According to PBEsol, a (001)-oriented surface of molybdic anhydride-II (#11) has an ionization energy of 8.48 eV. In experiments on MoO3 (Pnma), the ionisation energy is 9.5 eV. At the r2SCAN level, Hf3Zr3Mo4N6S8Br6 (#143) shows a net magnetic moment of 0.00 μB/atom. At the HSE06 level, Tl2Cd5Te8 (#119) shows a calculated band gap of 0.75 eV. According to HSE06, stannite Ag2ZnGeSe4 has a formation energy of -0.41 eV/atom. At the r2SCAN level, the (111) surface of Ba8BiZn4W3O24 (Pm-3m) (remark: perhaps lowered by a distortion) shows a surface energy of 0.96 J/m2. According to r2SCAN, a (001)-oriented surface of HfCd (#129) has a surface energy of 1.02 J/m2. According to r2SCAN, AsP2 (#36) has a net magnetic moment of 0.00 μB/atom. At the r2SCAN level, a (0001)-oriented surface of V2Ag6C (#166) shows a surface energy of 0.88 J/m2. At the r2SCAN level, a (100)-oriented surface of Eu3PtCl3 (#214) shows an adsorption energy of whole CH4 in r2SCAN of -0.17 eV. According to r2SCAN, TlBa2Ga3Te2Se6 (P2/m) has a bulk modulus of 26 GPa. According to r2SCAN, Ba3Zr3O8 (#123) has a density of 6.10 g/cm³, an energy above competing phases of 64 meV/atom, a cohesive energy of 6.64 eV/atom and a states at Fermi level of 0.08 per eV per atom. According to r2SCAN, a (112)-oriented surface of HfMnSi (#62) has a work function of 4.22 eV. At the G₀W₀@r²SCAN level, CsLiO (#62) shows a calculated band gap by G0W0 of 4.42 eV. According to PBEsol, InGa3Te4 (#97) has a volume of 27.4 Å³/atom. At the r2SCAN level, a (110)-oriented surface of NbO-type tungsten mononitride shows a surface energy of 2.46 J/m2. According to DD-RSH-CAM with spin-orbit coupling, aluminum orthoarsenate (#65) has a calculated band gap of 5.25 eV.